First-principles data

rutile SnO2 in P42/mnm, vacancy of Sn, charge -2, spin 1, about Ci symmetry, nucleus: Sn with 6 O at 1.96 to 2.10 Å, 3.83 Å from the atom with the most spin, mean of 2 alike by DD-PBE0 on HSE06 geometries (remark: this charge is never the stable one) => Voronoi spin population of the atom 0.000 electrons